crystal	space group	theory	distance to the next valence band [eV]
MgGaAlO$_4$ (magnesium gallium aluminum oxide)	P4$_1$22	r2SCAN	0.00
Tm2S3	Ia-3	r2SCAN	0.00
RbKZrF$_6$ (rubidium potassium zirconium fluoride)	P-31c	r2SCAN	0.00
Ga2Te2BrCl	Cm	r²SCAN+rVV10	0.02
RaPa2S6	P-31m	r²SCAN+rVV10	0.40
Bi$_3$CuO$_6$ (bismuth copper oxide)	P2/m	r2SCAN	0.01
AgWSbO$_6$	P-31c	r2SCAN	0.11
Cs$_4$OCl$_2$	C2/m	r²SCAN+rVV10	0.03
SrY$_2$H$_8$ (strontium yttrium hydride)	Immm	r2SCAN	1.78
LiGaSi (lithium gallium silicide)	F-43m	r2SCAN	0.00
CaZnGe$_2$N$_4$	I-4	r2SCAN	0.14
lithium tetraborate	I4$_1$cd	r2SCAN	0.00